First-principles data

We ran r2SCAN+rVV10 on a neutral S atom on Ge's site in Cl/Ge(001)-(2×1) (1.28 nm² cell) and found that its average bond length between S in the second atomic layer and its host neighbors is 2.38 Å, its mean host–S bond length for substitutional S in the fourth atomic layer under a dimer row is 2.50 Å, its mean bond length ⟨d(S–host)⟩ for S at a site in the 6th atomic layer is 2.52 Å, its ⟨d(S–host)⟩, layer 9 is 2.53 Å and its mean S–host bond distance, layer 1, with the site's Cl absent is 2.40 Å. When a neutral S atom on Si's site in hydrogen-terminated Si(001)-2×1 surface, in-plane strain −1.5% (positive = tensile) (2.29 nm² cell) is calculated with r2SCAN+rVV10 (remark: includes a rearrangement of the surface), the average sulfur–host bond length in the first atomic layer of the surface is 2.30 Å and the mean S–host bond length in the third atomic layer (under a dimer row) is 2.27 Å. When a neutral S atom on Sb's site in clean GaSb(110) (1.58 nm² cell) is calculated with r2SCAN+rVV10, the average sulfur–host bond length in the first atomic layer of the surface is 2.41 Å, the average bond length between S in the second atomic layer and its host neighbors is 2.49 Å, the average bond length between S in the third atomic layer and its host neighbors is 2.52 Å, the ⟨d(S–host)⟩, layer 4 is 2.52 Å and the mean bond length ⟨d(S–host)⟩ for S at a site in the 6th atomic layer is 2.51 Å. We ran r2SCAN+rVV10 on a neutral S atom on N's site in H-terminated GaN(0001̄) (H on three top atoms in four, 1.05 nm² cell) (remark: includes a rearrangement of the surface; its electronic state is in doubt; the polar slab has an unscreened field) and found that its mean length of the S atom's bonds to the host (in the top atomic layer (a covered site)) is 2.29 Å.